DFT results

At the r²SCAN+U level, BiFeO₄ [I4₁md] (at T = 300 K) shows a frequency below which heat is carried in 100 nm grains (50%) of 85 cm-1 and a frequency below which heat is carried in 100 nm grains (90%) of 218 cm-1.